Computed values

[RPBE//rev-vdW-DF2] MoCl₂ on the Mo/Si-terminated (110) surface of tetragonal MoSi₂ (remark: the same calculation in rev-vdW-DF2 missed its lab check): formation energy with Mo(s), HCl(g) and H₂(g) as reference states = -1.55 eV